Simulation summary

Sc₂FeRu₃ (R3̄m, no. 166) was studied in r²SCAN, where its electric field gradient Vzz at Ru equals 3.37 ×10²¹ V/m², its Ru quadrupolar asymmetry parameter ηQ equals 0.50, its absolute value of eQV_zz/h at the ruthenium nucleus equals 37.4 MHz and its position of the highest-frequency peak in the ruthenium NQR spectrum equals 10.7 MHz.